First-principles data

HLE17 gives BiMg2Sr4AsSb2 [Pm, No. 6] an electron effective mass of 0.39 mₑ.
mBEEF predicts that CdPb2TeO6 [Fm-3m, No. 225] has an electron effective mass of 0.36 mₑ.
HSE gives RbLi2P [R-3m] an electron effective mass of 0.26 mₑ.
HSE06+D3(BJ) gives LiH4WNS4 [I-4, No. 82] an electron effective mass of 0.83 mₑ.